crystal  system  theory  remark  shorter reacting B–N bond distance at the saddle point [Å]  longer active B-N distance in the transition state [Å]  shorter reacting Hf–N bond distance at the saddle point [Å]  longer active Hf-N distance in the transition state [Å]
non-crystalline Si3N4 with 4.3 surface NH2 and 4.3 surface NH per square nanometer  reaction N-[C6H12BO2]* + Hf(NMe2)4 → N-Hf(NMe2)3* + [C6H12BO2]NMe2 (Hf(NMe2)4 = tetrakis(dimethylamido)hafnium) at a full inhibitor layer of pinacolborane (bound by HBpin + H* → BC6H12O2* + H2; 1.7 per nm²), 1.16 nm² supercell  r²SCAN+rVV10  one patch of a glass that a learned potential made; the slab has a lower form  1.50  2.23  2.39  2.40